We ran r²SCAN on Ti4PS5 in C2/m and found that its average Bader charge of Ti is 1.71 e, its average Bader charge of P is -1.58 e and its average Bader charge of S is -1.05 e.

When YRhBi in F-43m is calculated with r²SCAN, the average Bader charge of Y is 1.69 e, the average Bader charge of Rh is -1.24 e and the average Bader charge of Bi is -0.45 e.

When NbMo2Fe9 in R-3m is calculated with r²SCAN, the average Bader charge of Nb is 1.17 e, the average Bader charge of Mo is 0.32 e and the average Bader charge of Fe is -0.20 e.

When Rb2UCl4F2 in C2/m is calculated with r2SCAN+U, the average Bader charge of Rb is 0.89 e, the average Bader charge of U is 2.60 e, the average Bader charge of Cl is -0.74 e and the average Bader charge of F is -0.71 e.

We ran r2SCAN+rVV10 on RbSb2S4 in P-1 and found that its average Bader charge of Rb is 0.84 e, its average Bader charge of Sb is 1.22 e and its average Bader charge of S is -0.82 e.

When HfRuGe2 in Pbam is calculated with r²SCAN, the average Bader charge of Hf is 1.59 e, the average Bader charge of Ru is -0.68 e and the average Bader charge of Ge is -0.45 e.

When SrNiZrS3 in Cmcm is calculated with r²SCAN, the average Bader charge of Sr is 1.52 e, the average Bader charge of Ni is 0.23 e, the average Bader charge of Zr is 2.05 e and the average Bader charge of S is -1.26 e.

When Cs2KLuAs2 in Ibam is calculated with r2SCAN+rVV10, the average Bader charge of Cs is 0.70 e, the average Bader charge of K is 0.72 e, the average Bader charge of Lu is 1.65 e and the average Bader charge of As is -1.89 e.

We ran r²SCAN on Sc3RuIr2 in P-3m1 and found that its average Bader charge of Sc is 1.58 e, its average Bader charge of Ru is -1.18 e and its average Bader charge of Ir is -1.78 e.

We ran r2SCAN+rVV10 on Cu5(NH3)4(CN)6 in P21/c and found that its average Bader charge of Cu is 0.80 e, its average Bader charge of C is 0.75 e, its average Bader charge of N is -1.36 e and its average Bader charge of H is 0.43 e.

We ran r2SCAN+rVV10 on C12H11HgI2N9O in P-1 and found that its average Bader charge of Hg is 0.62 e, its average Bader charge of C is 0.65 e, its average Bader charge of O is -1.23 e, its average Bader charge of N is -0.98 e, its average Bader charge of H is 0.21 e and its average Bader charge of I is -0.33 e.

We ran r²SCAN on CaPdPtGe2 in P4/nmm and found that its average Bader charge of Ca is 1.45 e, its average Bader charge of Pd is -0.59 e, its average Bader charge of Pt is -1.30 e and its average Bader charge of Ge is 0.22 e.

We ran r²SCAN on Sr3Ga2Al4 in P-6m2 and found that its average Bader charge of Sr is 1.37 e, its average Bader charge of Ga is -1.30 e and its average Bader charge of Al is -0.38 e.

When Sr2PdGe in Amm2 is calculated with r²SCAN, the average Bader charge of Sr is 1.31 e, the average Bader charge of Pd is -1.35 e and the average Bader charge of Ge is -1.27 e.

When VPd5Au2 in I4/mmm is calculated with r²SCAN, the average Bader charge of V is 1.31 e, the average Bader charge of Pd is -0.22 e and the average Bader charge of Au is -0.12 e.

When MnRhPtGa in Pmmm is calculated with r²SCAN, the average Bader charge of Mn is 0.95 e, the average Bader charge of Rh is -0.56 e, the average Bader charge of Pt is -1.03 e and the average Bader charge of Ga is 0.64 e.

When Au5Sn6 in C2/m is calculated with r²SCAN, the average Bader charge of Au is -0.82 e and the average Bader charge of Sn is 0.69 e.

We ran r²SCAN on Ti6C2N in P4_2/mnm and found that its average Bader charge of Ti is 1.15 e, its average Bader charge of C is -2.42 e and its average Bader charge of N is -2.06 e.

We ran r2SCAN+rVV10 on SbSe6IF6 in P2/c and found that its average Bader charge of Sb is 3.39 e, its average Bader charge of Se is 0.14 e, its average Bader charge of I is 0.16 e and its average Bader charge of F is -0.73 e.

We ran r2SCAN+rVV10 on BaMgSnTe3 in P2_1/m and found that its average Bader charge of Ba is 1.41 e, its average Bader charge of Mg is 1.60 e, its average Bader charge of Sn is 0.73 e and its average Bader charge of Te is -1.25 e.

When C12H16FeN6O2S2 in P-1 is calculated with r2SCAN+rVV10, the average Bader charge of Fe is 1.42 e, the average Bader charge of C is 0.44 e, the average Bader charge of O is -1.21 e, the average Bader charge of N is -1.33 e, the average Bader charge of H is 0.21 e and the average Bader charge of S is 0.13 e.

When Ti4SiBi2 in I4/mcm is calculated with r²SCAN, the average Bader charge of Ti is 1.04 e, the average Bader charge of Si is -1.76 e and the average Bader charge of Bi is -1.20 e.

We ran r2SCAN+rVV10 on C18H16IS8 in P-1 and found that its average Bader charge of C is -0.15 e, its average Bader charge of H is 0.07 e, its average Bader charge of S is 0.29 e and its average Bader charge of I is -0.71 e.

When Cs2Au2UTe4 in C2/m is calculated with r2SCAN+rVV10, the average Bader charge of Cs is 0.78 e, the average Bader charge of Au is -0.47 e, the average Bader charge of U is 1.77 e and the average Bader charge of Te is -0.60 e.